Computed values

When GeZr2TiO8 (P-4m2) is calculated with PBE, the average volume per atom is 11.0 Å3/atom.
When orthorhombic In3AlP4 (No. 24) is calculated with RPBE, the heat of formation is -0.33 eV/atom.